Task: estimate the harmonic transition-state theory on rev-vdW-DF2 result for the reaction Rh(CH2CHCHCH2)(Cp)* → Rh(Cp)* + CH2CHCHCH2* on Rh(111) precovered with 5.7 NH per nm² (1.57 nm² cell) (remark: this method missed its lab check on clean surfaces' barriers; the barrier may be too high, as the path starts above the reactants' lowest state; the saddle has no imaginary mode on a rigid slab; DFT didn't follow the whole path; may be too fast, as any rise to the separated fragments isn't counted).
Answer: log10 of the reactive sticking probability at 300 °C, assuming no blocking by the layer -4.3

Q: What does harmonic transition-state theory on RPBE//rev-vdW-DF2 give for the surface reaction CH3CH2OH_ads → CH3CH2O_ads + H_ads on Ru(0001) with 9.8 × 10¹⁴ cm⁻² of preadsorbed O (1.02 nm² cell) (remark: any barrier to entering the layer is left out)?
A: The log10 of the reactive sticking probability at 300 °C, assuming no blocking by the layer is -11.6.

Q: What does harmonic transition-state theory on rev-vdW-DF2 give for the reaction Mo(PhEt)2* → Mo(cyclo[C(CHCH3)CHCHCHCHCH])(PhEt)* + H* on Mo(321) precovered with 7.8 O per nm² (1.67 nm² cell, PhEt: ethylbenzene) (remark: this method missed its lab check on clean surfaces' barriers; may be too fast, as any rise to the separated fragments isn't counted)?
A: The log10 of the reactive sticking probability at 300 °C, assuming no blocking by the layer is 0.0.

Task: estimate the harmonic transition-state theory on rev-vdW-DF2 result for the reaction CH3CH(CH3)OH* → CH3CH(CH2)OH* + H* on Ir(111) precovered with 2.5 Me-amd per nm² (1.61 nm² cell, Me-amd: N,N'-dimethylacetamidinate) (remark: this method missed its lab check on clean surfaces' barriers; any barrier to entering the layer is left out; may be too fast, as any rise to the separated fragments isn't counted).
Answer: log10 of the reactive sticking probability at 300 °C, assuming no blocking by the layer -5.9